First-principles data

Formula; System; Functional; Remark; Result
amorphous In-Ga-Zn oxide (In:Ga:Zn = 1:3:6); "O atom (of a hydroxyl; neighbours Zn at 2.05 Å (which has 4 O), Zn at 2.06 Å (4 O), Zn at 2.09 Å (4 O); H at 1.005 Å; 1.0 Å from the defect) at interstitial H (charge +1; as a hydroxyl; nearest metals Zn at 2.3 Å, Zn at 2.4 Å, Zn at 2.8 Å, Zn at 2.9 Å and In at 2.9 Å), 1 eV broadening, energy scale calibrated to ZnO's measured peak"; r2SCAN with half a core hole; "not checked against measurements; a learned potential made the glass"; "peak cross-section of the O K-edge absorption (1st of 3 peaks) 1.32 Mb; peak cross-section of the O K-edge absorption (2nd of 3 peaks) 1.34 Mb; peak cross-section of the O K-edge absorption (3rd of 3 peaks) 0.55 Mb"
amorphous InGaZnO4 (cooled at 270 K/ps); O atom (neighbours Ga at 1.83 Å (which has 4 O), Ga at 1.84 Å (4 O), In at 2.17 Å (5 O)), defect-free, quenched sample 6, 1 eV broadening, energy scale calibrated to ZnO's measured peak; LAK with a full core hole on r2SCAN geometries; "not checked against measurements; a learned potential made the glass"; "peak cross-section of the O K-edge absorption (1st of 2 peaks) 0.96 Mb; peak cross-section of the O K-edge absorption (2nd of 2 peaks) 1.01 Mb"
a-GaZnO (Ga:Zn = 1:5); O atom (neighbours Zn at 1.96 Å (which has 4 O), Zn at 1.97 Å (4 O), Zn at 1.97 Å (4 O), Zn at 2.00 Å (4 O)), 1 eV broadening applied, energies calibrated with the experimental ZnO peak, for defect-free quenched realization 7 after reorganising to a lower-energy structure; LAK with a full core hole on r2SCAN geometries; "not checked against measurements; a learned potential made the glass"; "peak cross-section of the O K-edge absorption (1st of 3 peaks) 0.95 Mb; peak cross-section of the O K-edge absorption (2nd of 3 peaks) 0.95 Mb; peak cross-section of the O K-edge absorption (3rd of 3 peaks) 0.53 Mb"
amorphous multicomponent oxide with In, Ga and Zn cations in a mole ratio of 1:2:1; "O atom (neighbours Ga at 1.94 Å (which has 5 O), Ga at 1.98 Å (5 O), Zn at 1.99 Å (4 O), Zn at 2.48 Å (4 O); 2.53 Å from the defect) at an O vacancy (charge 0; the missing O was bonded to 1 In and 2 Zn; nearest metals Zn at 1.6 Å, In at 1.6 Å, Zn at 1.9 Å, Ga at 3.4 Å and Ga at 3.6 Å), broadened by 1 eV, energy scale aligned to the experimental peak of ZnO"; LAK with a full core hole on r2SCAN geometries; "not checked against measurements; a learned potential made the glass"; "peak cross-section of the O K-edge absorption (1st of 3 peaks) 1.00 Mb; peak cross-section of the O K-edge absorption (2nd of 3 peaks) 1.05 Mb; peak cross-section of the O K-edge absorption (3rd of 3 peaks) 0.53 Mb"